First-principles data

GGA-PBEsol predicts that neutral boron in an interstitial position in Ag6 Al6 La1 in C2/m, No. 12 (26-site supercell, all Δμ = 0 relative to the elemental phases) has a defect formation energy of 1.5 eV.